{"formula": "ordered Sn0.125Si0.375Ge0.5", "sg": "P3m1", "case": "at 1.5 GPa", "xc": "r²SCAN", "mean density of states in a window of roughly ±0.2 eV centred on EF [states/eV per atom]": 0.078}